Simulation summary

Within DFT (r2SCAN), MgAuSb [F-43m] is found to have a density of 8.40 g/cc, a decomposition energy ΔEd (compound minus competing phases) of -69 meV per atom, an E_coh of 3.03 eV/atom and a density of states at the Fermi level of 0.13 per eV per atom.
Ga2SiTe [P-4m2] was studied in r²SCAN+rVV10, where its G equals 36 GPa and its Young's modulus of elasticity equals 91 GPa.